At the the Bethe-Salpeter equation (on r2SCAN's bands) level, tetragonal GaCsO2 (#122) (gap: G0W0) shows a binding energy of the lowest singlet exciton by the Bethe-Salpeter equation of 0.476 eV and a height of the lowest singlet exciton above the lowest triplet of 182.1 meV. According to the Bethe-Salpeter equation (on r2SCAN's bands), orthorhombic BeN2H4 (#72) has a binding energy of the lowest singlet exciton by the Bethe-Salpeter equation of 0.792 eV, a height of the first bright exciton above the lowest singlet of 0.000 meV, a separation of the lowest singlet from the first that isn't dark of 0.000 meV, a total oscillator strength of the first bright exciton of 1.31 per nm³, a best-polarised oscillator strength of the first bright exciton of 3.9 per nm³ and a height of the lowest singlet exciton above the lowest triplet of 128.5 meV. At the the Bethe-Salpeter equation (on r2SCAN's bands) level, GeSiS4 (P-42c) shows a binding energy of the lowest singlet exciton by the Bethe-Salpeter equation of 0.180 eV and a height of the lowest singlet exciton above the lowest triplet of 20.8 meV. At the the Bethe-Salpeter equation (on r2SCAN's bands) level, Sr3Ca3P2Cl6 (I213) (gap: G0W0) shows a binding energy of the lowest singlet exciton by the Bethe-Salpeter equation of 0.358 eV, a separation of the first bright exciton from the lowest singlet of 55 meV, a separation of the lowest singlet from the first that isn't dark of 55 meV, a total oscillator strength of the first bright exciton of 0.95 per nm³ and a best-polarised oscillator strength of the first bright exciton of 1.0 per nm³. At the the Bethe-Salpeter equation (on r2SCAN's bands) level, cubic CaCs2GeBr6 (#225) shows a binding energy of the lowest singlet exciton by the Bethe-Salpeter equation of 0.478 eV, a height of the first bright exciton above the lowest singlet of 0.000 meV and a height of the lowest singlet exciton above the lowest triplet of 859.2 meV. According to the Bethe-Salpeter equation (on r2SCAN's bands), monoclinic LiRbGeO3 (#4) (gap: G0W0) has a binding energy of the lowest singlet exciton by the Bethe-Salpeter equation of 1.051 eV, a height of the first bright exciton above the lowest singlet of 0.000 meV, a separation of the lowest singlet from the first that isn't dark of 0.000 meV, a total oscillator strength of the first bright exciton of 0.26 per nm³, a best-polarised oscillator strength of the first bright exciton of 0.8 per nm³ and a height of the lowest singlet exciton above the lowest triplet of 266.8 meV. At the the Bethe-Salpeter equation (on r2SCAN's bands) level, trigonal RuMgK2H6 (#164) shows a binding energy of the lowest singlet exciton by the Bethe-Salpeter equation of 1.656 eV, a height of the first bright exciton above the lowest singlet of 1194 meV, a separation of the lowest singlet from the first that isn't dark of 1157 meV and a height of the lowest singlet exciton above the lowest triplet of 278.0 meV. At the the Bethe-Salpeter equation (on r2SCAN's bands) level, K2MgH4 (I4/mmm) shows a binding energy of the lowest singlet exciton by the Bethe-Salpeter equation of 0.846 eV, a separation of the lowest singlet from the first that isn't dark of 106 meV and a height of the lowest singlet exciton above the lowest triplet of 364.8 meV. At the the Bethe-Salpeter equation (on r2SCAN's bands) level, PbCrO4 (I41/amd) shows a binding energy of the lowest singlet exciton by the Bethe-Salpeter equation of 0.459 eV and a height of the lowest singlet exciton above the lowest triplet of 571.2 meV. According to the Bethe-Salpeter equation (on r2SCAN's bands), hexagonal Y2O2S (#164) has a binding energy of the lowest singlet exciton by the Bethe-Salpeter equation of 0.331 eV and a height of the first bright exciton above the lowest singlet of 0.000 meV. At the the Bethe-Salpeter equation (on r2SCAN's bands) level, KAgSc2O4 (P-3m1) shows a binding energy of the lowest singlet exciton by the Bethe-Salpeter equation of 0.554 eV, a height of the first bright exciton above the lowest singlet of 0.000 meV, a total oscillator strength of the first bright exciton of 6.61 per nm³, a best-polarised oscillator strength of the first bright exciton of 9.9 per nm³ and a height of the lowest singlet exciton above the lowest triplet of 83.3 meV. At the the Bethe-Salpeter equation (on r2SCAN's bands) level, InBF4 (Cmcm) shows a binding energy of the lowest singlet exciton by the Bethe-Salpeter equation of 1.304 eV, a height of the first bright exciton above the lowest singlet of 0.000 meV, a separation of the lowest singlet from the first that isn't dark of 0.000 meV, a total oscillator strength of the first bright exciton of 6.08 per nm³, a best-polarised oscillator strength of the first bright exciton of 18.2 per nm³ and a height of the lowest singlet exciton above the lowest triplet of 1854.8 meV.